DFT results

Crystal; Case; Theory; Remark; Result
amorphous phase of In-Ga-Zn-O with 3:1:1 cation stoichiometry; "O atom (bonded to 2 In and 2 Zn; 2.83 Å from the defect) at interstitial H (charge -1; as H on metal; nearest metals In at 1.8 Å, Ga at 1.9 Å, In at 2.8 Å, In at 3.0 Å and In at 3.2 Å)"; LAK on r²SCAN geometries; "such values missed their lab check; a learned potential made the glass; usually not the lowest form at this charge"; electric quadrupole coupling constant C_Q of the O-17 nucleus 3.00 MHz
H/Si0.5Ge0.5(100)-(2×1) (two H per dimer, one on each atom); reaction Ge-H* + GeH4 → Ge-GeH3* + H2, 1.22 nm² supercell; ωB97M-V//r²SCAN+rVV10; "not checked against measurements; one random arrangement of the alloy"; "energy of the adsorbed products relative to the separated reactants -0.38 eV; reaction energy including product desorption, relative to the separated reactants -0.36 eV; desorption energy of the gaseous by-product 0.02 eV"